First-principles data

formula, system, method, remark, Zn 2p core-level binding energy shift relative to the Zn average in the defect-free film [eV]
low-density a-InGaZnO4 (ρ = 5.24 g/cm³), "Zn atom (with a share of the trapped electrons; neighbours O at 1.93, 1.97 and 2.09 Å; nearest metal Ga at 2.51 Å; 1.72 Å from the defect) at an O vacancy (charge 0; the missing O was bonded to 1 In, 1 Ga and 1 Zn; nearest metals Ga at 1.5 Å, Zn at 1.7 Å, In at 2.3 Å, Zn at 3.0 Å and Zn at 3.2 Å)", LAK ΔSCF on r²SCAN geometries, not checked against measurements; a learned potential made the glass; the structure isn't a minimum in HSE06, -0.42